crystal	symmetry	system	theory	remark	result
Ag1 Mg2 S4 Sc1	I4/mmm, No. 139	-	r2SCAN+rVV10	-	shear modulus 44 GPa; Young's modulus 112 GPa
Mo2SiSe2S4	P21/m	-	r2SCAN+rVV10	-	volume 19.0 Å³ per atom
C2 Na2 Pd1	P-3m1, No. 164	-	r²SCAN	-	density 3.27 g/cm³; energy above competing phases 23 meV/atom; cohesive energy 4.33 eV/atom
Ba7 K2 O16	P-1, No. 2	(12-1)-oriented surface	r²SCAN	-	ionization energy 3.68 eV
O6 Pt2 Ti1	P2/m, No. 10	(30-1)-oriented surface	r²SCAN	-	surface energy 0.74 J/m²
Cd1 Ga2 P4 Sn1	I-4, No. 82	temperature: 300, mass of: Sn, mass: 28.1	Boltzmann equation in PET-MAD, on a structure that the potential relaxed and DFT didn't, with Sn's mass set to 28.1	-	mean lattice thermal conductivity at 300 K by the Boltzmann equation in a learned potential, with one element's mass changed 17.79 W/(m K); lattice thermal conductivity in its best direction at 300 K by the Boltzmann equation in a learned potential, with one element's mass changed 18.75 W/(m K); lattice thermal conductivity in its worst direction at 300 K by the Boltzmann equation in a learned potential, with one element's mass changed 15.86 W/(m K); ratio of the best direction's lattice thermal conductivity to the worst's at 300 K by the Boltzmann equation in a learned potential, with one element's mass changed 1.18; mean lattice thermal conductivity with one isotope of each element at 300 K by the Boltzmann equation in a learned potential, with one element's mass changed 18.65 W/(m K); mean width of the phonons, as a share of their frequency, at 300 K by the Boltzmann equation in a learned potential, with one element's mass changed 0.73 %
S5 Se3 Si2 Sn4	P1, No. 1	-	HSE06, on the structure from r2SCAN+rVV10, of the electrons alone, at long wavelengths	-	birefringence in HSE06 0.222; refractive index in HSE06 2.792
Cd2 Cs1 Mg1 Pr1 S5	P3m1, No. 156	-	r²SCAN	-	density 4.15 g/cm³; energy above competing phases 39 meV/atom
RbB2AsO6	I-42d	-	r²SCAN	-	magnetic moment 0.00 μB per atom
Nb1 Te2	C2/m, No. 12	-	r²SCAN	-	shear modulus 22 GPa; Young's modulus 55 GPa
Ag1 Cu3 P8	P1, No. 1	-	r²SCAN	-	shear modulus 36.6 GPa; Young's modulus 93.9 GPa
Cd1 Ge1 Li3 P3	Cc, No. 9	bands: hse06, direction: fastest, kelvin: 300, field: 100, length: 50	ensemble Monte Carlo (on r2SCAN's valleys corrected by HSE06)	with couplings borrowed from higher states	electron mobility along the field by Monte Carlo 210 cm²/(V s)
Hg1 Mn2 S3	P3m1, No. 156	-	HSE06	-	calculated band gap 1.58 eV
TmScRh2Te2	P-4m2	-	r2SCAN+rVV10	-	volume 21.1 Å³ per atom
WAlAs	Fdd2	-	HSEsol	-	volume 14.5 Å³ per atom
Fe1 Te1	I-4m2, No. 119	-	r²SCAN	-	calculated least direct gap 0.58 eV
Cu3Ge	I4/mmm	-	r²SCAN	-	magnetic moment 0.00 μB per atom
Mn1 S2 Zn1	P-4m2, No. 115	-	r2SCAN+rVV10	-	shear modulus 25 GPa; Young's modulus 66 GPa
Be1 Sb2	P41212, No. 92	(001)-oriented surface	r²SCAN	-	surface energy 0.47 J/m²
Hf1 Li1 Pt1 Tl1	F-43m, No. 216	-	r2SCAN+rVV10	-	volume 17.1 Å³ per atom
ScHf2N2	Immm	-	r²SCAN	-	magnetic moment 0.00 μB per atom
ordered Ta0.25Nb0.75N	P-6m2, No. 187	-	r²SCAN	-	shear modulus 236 GPa; Young's modulus 575 GPa
RbAlTe2	I4/mcm	(100) surface	r2SCAN+rVV10	-	surface energy 0.31 J/m²
ordered Sn0.2Ge0.8Te	R3m, No. 160	temperature: 600, bands: hse06, carriers: holes, doping: 19	phonons at Γ and the response to a field (r2SCAN+rVV10)	-	static permittivity, as AMSET was given it 109.1; polar phonon's effective energy 18 meV